Simulation summary

Task: estimate the PBEsol result for the (11-20) surface of CdHg2Se3 (P3m1) (8.7 Å film).
Answer: calculated band gap 0.8 eV